Computed values

We ran r²SCAN+rVV10 on the reaction Sb(CH3)3(g) → Sb(CH3)2* + CH3* (dissociative adsorption) at two atoms of one trimer (bare As and bare As) on clean GaAs(111)B-(2×2) surface (1.66 nm² supercell) (remark: not checked against measurements) and found that its adsorption energy before reaction (negative if bound) is -0.54 eV and its E(product, best site found) − E(separated reactants) is -0.60 eV. We ran r²SCAN+rVV10 on the reaction AsH3(g) + Cl* → AsH2* + HCl(g) (exchange with a surface group; the molecule's H atom bonds to the surface group's Cl atom, and the rest of the molecule stays on the surface) at a surface Al atom on otherwise clean AlAs(110) surface (one As neighbour carrying H, 1.36 nm² slab cell) (remark: not checked against measurements) and found that its reactant adsorption energy (negative if bound) is -1.05 eV, its energy of the separated products relative to the separated reactants is 1.32 eV, its reaction energy from isolated reactants to adsorbed products (before desorption) is 0.75 eV and its energy cost of releasing the product molecule from the surface into the gas phase is 0.57 eV. We ran ωB97M-V//r²SCAN+rVV10 on the ligand transfer F* + Al(C2H5)3 → C2H5* + AlF(C2H5)2, which hands C2H5 to a top Si atom (originally bonded to 3 O and 1 F) on non-crystalline SiO2 with 4.1 F atoms per square nanometre (1.45 nm² supercell) (remark: not checked against measurements; one patch of a glass that a learned potential made; the surface is metastable, as it has a lower form) and found that its adsorption energy before reaction (negative if bound) is -0.78 eV, its net reaction energy including product desorption, relative to the separated reactants is -0.82 eV, its reaction energy from the separated reactants to the adsorbed products, before desorption is -1.24 eV and its reaction energy of the product desorption step is 0.43 eV. We ran r²SCAN+rVV10 on the etch step CH2F2(g) → CH2F (on 1 La and 1 O) + F (on 3 La), with the surface's La-O formed (CH2F2 breaking its C-F bond) on hexagonal La2O3, clean (0001) surface (cell area 1.20 nm²) (remark: not checked against measurements) and found that its reactant adsorption energy (negative if bound) is -0.44 eV and its energy of the product state with respect to the non-interacting reactants is -1.96 eV. When the reaction N-H* + As(NMe2)3 → N-As(NMe2)2* + HNMe2 (first ligand exchange) on β-Si3N4(0001) terminated with 6.0 NH2 and 6.0 NH groups per nm² (cell area 1.50 nm²) is calculated with r²SCAN+rVV10 (remark: not checked against measurements), the reactant adsorption energy (negative if bound) is -0.65 eV, the energy of the separated products relative to the separated reactants is -0.48 eV and the reaction energy from isolated reactants to adsorbed products (before desorption) is 0.54 eV. When the reaction AlCH3(g) + H* → AlH(CH3)* (insertion in a surface bond) at a surface Al atom on H-covered AlN(0001) (H on three top atoms in four, 1.00 nm² cell) is calculated with RPBE//r²SCAN+rVV10 (remark: not checked against measurements), the adsorption energy before reaction (negative if bound) is -2.58 eV and the overall reaction energy, from the separated reactants to the product is -2.00 eV. We ran r²SCAN+rVV10 on the ligand transfer O* + Htfac → O-H* + tfac* (tfac = trifluoroacetylacetonate), which hands tfac to a top Sn atom (originally bonded to 5 O) on bare rutile SnO2(110) (1.29 nm² cell) (remark: not checked against measurements; sensitive to the slab's thickness) and found that its adsorption energy before reaction (negative if bound) is -1.95 eV and its reaction energy ΔE_r from the isolated reactants to the product is -3.18 eV. We ran RPBE//r²SCAN+rVV10 on the reaction NH3(g) → NH2* + H* (dissociative adsorption) at two bonded surface atoms (bare C and bare C) on otherwise H-covered diamond(110) (1.07 nm² cell) (remark: not checked against measurements) and found that its adsorption energy before reaction (negative if bound) is 0.01 eV and its overall reaction energy, from the separated reactants to the product is -1.17 eV. When the etch step (*Si)3SiCl + H2O(g) → (*Si)3Si(OH) + HCl(g) (H2O replacing Cl) on (111)-oriented silicon in which every top surface atom carries one Cl atom (cell area 1.15 nm²) is calculated with rev-vdW-DF2//r²SCAN+rVV10 (remark: not checked against measurements), the reactant adsorption energy (negative if bound) is -0.11 eV, the energy of the separated products relative to the separated reactants is 0.14 eV, the reaction energy from separated reactants to adsorbed products is -0.12 eV and the energy required to desorb the volatile reaction product is 0.25 eV. We ran HSE06-D3(BJ)//r²SCAN+rVV10 on the reaction H2O → OH* + H* (dissociative adsorption) on bare InP(110) surface (1.47 nm² supercell) (remark: not checked against measurements) and found that its adsorption energy before reaction (negative if bound) is -0.92 eV, its overall reaction energy, from the separated reactants to the product is 0.61 eV and its E(product, best site found) − E(separated reactants) is -0.40 eV. We ran RPBE//r²SCAN+rVV10 on the ligand transfer F* + Hhfac → hfac* + HF, which hands hfac to a top Ga atom (originally bonded to 5 F) on GaF3(01-12) at its fivefold site (2.01 nm² cell) (remark: not checked against measurements) and found that its adsorption energy before reaction (negative if bound) is -0.06 eV, its net reaction energy including product desorption, relative to the separated reactants is 0.70 eV, its reaction energy from the separated reactants to the adsorbed products, before desorption is 0.65 eV and its reaction energy of the product desorption step is 0.05 eV. We ran rev-vdW-DF2//r²SCAN+rVV10 on the etch step *W + *NH2 + HF(g) → *W-F + NH3(g) (HF turning NH2 into NH3; once the site has reacted with 2 HF) on bare tetragonal W2N(001), of the β-Mo2N type (1.46 nm² supercell) (remark: not checked against measurements; its electronic state is in doubt; the surface is metastable, as it has a lower form) and found that its adsorption energy before reaction (negative if bound) is -0.72 eV, its net reaction energy including product desorption, relative to the separated reactants is 0.53 eV and its reaction energy from the separated reactants to the adsorbed products, before desorption is -1.28 eV. We ran RPBE//r²SCAN+rVV10 on the reaction H(g) + SiH2Cl* → SiH2* + HCl(g) (abstraction by a radical) at a surface Si atom on otherwise hydrogen-covered 4H-SiC(0001) (neighbouring Si atom carrying H, lateral cell area 0.98 nm²) (remark: not checked against measurements) and found that its adsorption energy before reaction (negative if bound) is 0.03 eV, its overall reaction energy, from separated reactants to separated products is -0.46 eV, its reaction energy from separated reactants to adsorbed products, before desorption is -0.42 eV and its E_des (product) is -0.05 eV. We ran r²SCAN+rVV10 on the reaction SiH4(g) + Cl* → SiH3* + HCl(g) (exchange with a surface group; the two bonds swap partners) at a surface Ge atom on Ge(110)-Cl surface (1.36 nm² supercell) (remark: not checked against measurements; includes the strain of a crowded layer) and found that its adsorption energy before reaction (negative if bound) is -0.20 eV and its overall reaction energy, from separated reactants to separated products is 0.07 eV. When the reaction H2S(g) → SH* + H* (dissociative adsorption; SH goes to the In atom and H to the As atom) at a threefold atom at the trench's edge and the dimer atom that it bears (bare In and bare As) on clean InAs(001)-β2(2×4) (2.96 nm² cell) is calculated with r²SCAN+rVV10 (remark: not checked against measurements), the adsorption energy before reaction (negative if bound) is -0.66 eV and the overall reaction energy, from the separated reactants to the product is -0.91 eV. We ran RPBE//r²SCAN+rVV10 on the reaction O-H* + ZnEt2 → O-ZnEt* + C2H6 (first ligand exchange) on hydroxylated monoclinic ZrO2(-111), with 4.5 bridging OH per nm² (1.33 nm² cell) (remark: not checked against measurements; includes a rearrangement of the surface) and found that its reactant adsorption energy (negative if bound) is 0.30 eV. We ran rev-vdW-DF2//r²SCAN+rVV10 on the reaction O-Ta(NMe2)4* + H2O → O-Ta(NMe2)3(OH)* + HNMe2 (co-reactant's ligand exchange; following O-H* + Ta(NMe2)5 → O-Ta(NMe2)4* + HNMe2; the grafted Ta is bonded to one O of the surface) on (0001) surface of α-Al2O3, hydroxylated with 15.3 bridging OH per nm² (cell area 1.37 nm²) (remark: not checked against measurements) and found that its reactant adsorption energy (negative if bound) is -0.62 eV, its energy of the separated products relative to the separated reactants is -0.80 eV, its reaction energy from isolated reactants to adsorbed products (before desorption) is -1.18 eV and its energy cost of releasing the product molecule from the surface into the gas phase is 0.38 eV. We ran RPBE//r²SCAN+rVV10 on the reaction NH3 → NH2* + H* (dissociative adsorption) on clean Cu(111) (0.88 nm² supercell) (remark: not checked against measurements) and found that its adsorption energy before reaction (negative if bound) is -0.19 eV, its overall reaction energy, from the separated reactants to the product is 0.73 eV and its E(product, best site found) − E(separated reactants) is 0.60 eV. We ran rev-vdW-DF2//r²SCAN+rVV10 on the etch step CH3Cl(g) → CH3 (on 1 O) + Cl (on 1 Ti), with the surface's Ti-O parted (CH3Cl breaking its C-Cl bond) on bare anatase TiO2(001) surface (1.28 nm² supercell) (remark: not checked against measurements; the surface is metastable, as it has a lower form) and found that its adsorption energy before reaction (negative if bound) is -0.51 eV and its reaction energy ΔE_r from the isolated reactants to the product is -1.27 eV. We ran HSE06-D3(BJ)//r²SCAN+rVV10 on the etch step CH3F(g) → CH3 (on 1 O) + F (on 3 Y) (CH3F breaking its C-F bond) on pristine (111) facet of bixbyite-phase Y2O3 (cell area 1.94 nm²) (remark: not checked against measurements) and found that its reactant adsorption energy (negative if bound) is -0.71 eV and its energy of the product state with respect to the non-interacting reactants is -2.93 eV. We ran r²SCAN+rVV10 on the etch step F2(g) → F (on a further Si) + F (on the site's neighbour Ge and a further Ge), with the surface's Ge-Ge parted (the first reaction of F2 near the Si-Ge back bond of (*Ge)2(*GeF)SiF) on Si0.5Ge0.5(100)-2×1 with one F saturating the dangling bond of each dimer atom (at a site with one Si that starts bonded to F at 1.59, Ge at 2.38, Ge at 2.39 and Ge at 2.46 Å, 1.22 nm² cell) (remark: not checked against measurements; one random arrangement of the alloy) and found that its reactant adsorption energy (negative if bound) is -0.25 eV and its energy of the product state with respect to the non-interacting reactants is -5.38 eV. When the reaction O-H* + ZnCl2 → O-ZnCl* + HCl (first ligand exchange) on hydroxylated β-Ga2O3(010) surface (5.8 terminal OH nm⁻², 5.8 bridging OH nm⁻²) (1.37 nm² supercell) is calculated with rev-vdW-DF2//r²SCAN+rVV10 (remark: not checked against measurements), the adsorption energy before reaction (negative if bound) is -1.55 eV and the energy of reaction from isolated reactants to isolated products, at the best site identified is -0.69 eV. We ran rev-vdW-DF2//r²SCAN+rVV10 on the reaction Ti(NMe2)4 → Ti(NMe2)3* + NMe2* (dissociative adsorption) on clean Pd(111) (1.05 nm² supercell) (remark: not checked against measurements; its electronic state is in doubt) and found that its adsorption energy before reaction (negative if bound) is -2.49 eV, its overall reaction energy, from the separated reactants to the product is -1.78 eV and its E(product, best site found) − E(separated reactants) is -2.38 eV. When the reaction Si2H6(g) + H* → SiH3* + SiH4(g) (exchange with a surface group; the molecule's Si atom gives one of its own H atoms to the leaving group, and takes the surface's) at a surface Sn atom next to Ge on H-terminated Ge(001)-(2×1) (2.56 nm² supercell) is calculated with ωB97M-V//r²SCAN+rVV10 (remark: not checked against measurements), the adsorption energy before reaction (negative if bound) is -0.47 eV, the overall reaction energy, from separated reactants to separated products is -0.51 eV, the reaction energy from separated reactants to adsorbed products, before desorption is -0.75 eV and the E_des (product) is 0.25 eV. We ran RPBE//r²SCAN+rVV10 on the reaction WF6 → WF5* + F* (dissociative adsorption) on bare Ti(0001) (1.19 nm² cell) (remark: not checked against measurements; its electronic state is in doubt; may bind too weakly, as it quenches the slab's magnetism in r2SCAN+rVV10; r2SCAN+rVV10's magnetism here may be an artefact) and found that its adsorption energy before reaction (negative if bound) is -1.46 eV. We ran rev-vdW-DF2//r²SCAN+rVV10 on the reaction SiCl4 → SiCl3* + Cl* (dissociative adsorption) on bare monoclinic HfO2(-111) (1.31 nm² supercell) (remark: not checked against measurements) and found that its adsorption energy before reaction (negative if bound) is -1.46 eV, its overall reaction energy, from the separated reactants to the product is -2.21 eV and its E(product, best site found) − E(separated reactants) is -2.43 eV.